{"formula": "orthorhombic Ir3 Mg2 Zn3", "sg": "Amm2, orthorhombic", "case": "neutral Nᵢ center, 24-atom cell", "xc": "r2SCAN", "largest displacement of a host atom [angstrom]": 0.228}
{"formula": "Fr2CuF6", "sg": "Fm-3m", "case": "neutral F interstitial, 36-atom cell", "xc": "r2SCAN", "largest displacement of a host atom [angstrom]": 0.045}
{"formula": "SrCuTeO6", "sg": "P312", "case": "neutral O interstitial, 27-atom cell", "xc": "r2SCAN", "largest displacement of a host atom [angstrom]": 1.244}
{"formula": "rhombohedral C1 Sc2", "sg": "R-3m, rhombohedral", "case": "neutral Scᵢ center, 36-atom cell", "xc": "r2SCAN", "largest displacement of a host atom [angstrom]": 0.475}
{"formula": "Y4PdGa12", "sg": "Im-3m", "case": "neutral N interstitial, 34-atom cell", "xc": "r2SCAN", "largest displacement of a host atom [angstrom]": 0.293}
{"formula": "monoclinic Au2 Ba3 In7", "sg": "C2/m, monoclinic", "case": "neutral Bᵢ center, 36-atom cell", "xc": "PBEsol", "largest displacement of a host atom [angstrom]": 0.281}
{"formula": "Ge7C", "sg": "Imm2", "case": "neutral Cu interstitial, 32-atom cell", "xc": "r2SCAN", "largest displacement of a host atom [angstrom]": 1.565}
{"formula": "tetragonal Ba7 Bi3 O2", "sg": "I4/mmm, tetragonal", "case": "neutral Nᵢ center, 24-atom cell", "xc": "r2SCAN", "largest displacement of a host atom [angstrom]": 0.652}